Computed values

4H-SiC in P63mc, vanadium (V, which isn't a vacancy) on Si's site next to interstitial C, 4H polytype, charge +2, spin 1/2, on the quasi-cubic site of Si, about Cs symmetry, nucleus: Si with 4 C at 1.87 to 1.88 Å, 3.27 Å from the atom with the most spin, mean of 2 alike; HSE (remark: the isotropic part lacks core polarization); smallest-magnitude principal value of the ²⁹Si hyperfine tensor: -18.4 MHz; median-magnitude eigenvalue of A(²⁹Si): -18.5 MHz; ²⁹Si HF tensor principal value Aii (largest in magnitude): -24.0 MHz